DFT results

[RPBE ΔSCF on r2SCAN+rVV10 geometries] TiN(100) (clean surface), C atom (in C4H13N2Si; bonded to 3 H and N; one of 4 alike) of the adsorbed product of the step SiH(NMe2)3 → SiH(NMe2)2* + NMe2*, coverage 0.86 per nm² (remark: its lab check passed, but had no case like this; the program warned about the relaxation's electronic state; the product may have lower forms; the hole is probably overscreened in this small cell; a charge-transfer final state, so the main line may lie higher): C 1s BE (vs. EF, one-point calibration to experiment) = 286.65 eV